Calculated properties

With r2SCAN+rVV10 with HSE06 band edges, we obtain for Mo(111)/1L WS2 (remark: this method failed a lab check: a barrier's change between two contacts, against spectra) an n-type Schottky barrier height of 0.660 eV and a p-type Schottky barrier height of 1.41 eV.
Calculations on a Nb(110)/InTaO4(010) junction with r2SCAN+rVV10 yield a shortest interfacial contact distance of 2.10 Å and a dipole-induced potential shift at the interface of 1.01 eV.
With r2SCAN+rVV10 with HSE06 band edges, we obtain for the SrZn2P2(0001)/ZnSe(111)A interface a band offset VBM(film) − VBM(substrate) of 0.666 eV and a band offset CBM(film) − CBM(substrate) of -0.230 eV.
Calculations on Pmc21 InGaN2(110) [wurtzite (10-10)] on P42/mnm MgF2(101) with r2SCAN+rVV10 with HSE06 band edges yield a band offset VBM(film) − VBM(substrate) of 4.62 eV and a band offset CBM(film) − CBM(substrate) of -3.42 eV.
Calculations on a PtAs2(100)/monoclinic Ga2O3(100) junction with r2SCAN+rVV10 yield a work of separation W_sep of 0.378 J/m2, a shortest interfacial contact distance of 1.84 Å and a dipole-induced potential shift at the interface of 0.0410 eV.
With r2SCAN+rVV10, we obtain for the Mo(110)–TiO2-ended SrTiO3(001) interface a film–substrate separation of 1.87 Å.
With r2SCAN+rVV10 with HSE06 band edges, we obtain for the PbS(100)/InGaAs2(001) [zincblende (100)] interface a band offset VBM(film) − VBM(substrate) of -0.159 eV and a band offset CBM(film) − CBM(substrate) of -0.274 eV.
With r2SCAN+rVV10 with HSE06 band edges, we obtain for the Ba4Sb2O(001)/InP(100) interface a band offset VBM(film) − VBM(substrate) of 0.713 eV and a band offset CBM(film) − CBM(substrate) of 0.287 eV.
Calculations on the Bi2Sn2O7(110)/cubic LaAlO3(110) interface with r2SCAN+rVV10 with HSE06 band edges yield a band offset VBM(film) − VBM(substrate) of -0.674 eV and a band offset CBM(film) − CBM(substrate) of -2.03 eV.
Calculations on a Be(0001)/Bi2Ti4O11(201) junction with r2SCAN+rVV10 yield a shortest interfacial contact distance of 1.56 Å and a dipole-induced potential shift at the interface of 0.544 eV.
Calculations on Zn on InGaP2(001) with r2SCAN with HSE06 band edges (remark: this method failed a lab check: a barrier's change between two contacts on one III–V crystal; this method failed a lab check: a barrier's change between two nitrides or other such compounds on Si or Ge) yield an n-type Schottky barrier height of 0.891 eV and a p-type Schottky barrier height of 0.843 eV.
Calculations on a SnSe(100) [Pnma]/CaGa2As2(10-14) junction with r2SCAN+rVV10 yield a work of separation W_sep of 0.647 J/m2, a shortest interfacial contact distance of 2.68 Å and a dipole-induced potential shift at the interface of 0.0465 eV.